Calculated properties

* alpha-Zn₃P₂O₈, temperature: 300: HSE06 BTE-predicted c-direction phonon thermal conductivity κ_ph at 300 K in HSE06 2.81 W m-1 K-1
* InSiTe₃ [R3̄], temperature: 600, bands: hse06, carriers: electrons, doping: 19: r2SCAN's bands fitted to HSE06's (with spin-orbit coupling) bandgap of the input band structure (HSE06 with SOC) 1.10 eV
* Al₅As₃Se₃(132) slab [Pmm2]: r2SCAN surface energy γ 0.7 J/m^2
* KBO₂ [R3̄c]: Slack's formula on r2SCAN's elastic constants Slack-model lattice thermal conductivity κ_L at 300 K 0.66 W m-1 K-1
* Al₂GaP₃ [P3m1]: HSE06 ΔH_f -0.7 eV/atom
* TaMg₂N₃ [Cmc2₁]: HSE06 computed smallest direct gap 4.40 eV, computed E_gap with SO coupling 4.19 eV, mass density 5.71 g/cm^3, formation energy ΔE_cp relative to the most competing phases 60 meV per atom
* DyAsTe [Pnma], (102) surface: r2SCAN+rVV10 (remark: may be polar) surface energy γ 0.9 J/m^2
* Ti₅Al₂N₃ [R3̄m]: r2SCAN mass density 4.51 g/cm^3, formation energy ΔE_cp relative to the most competing phases 9 meV per atom, cohesive energy (E_coh) 5.92 eV/atom, D(E_F) 0.53 per eV per atom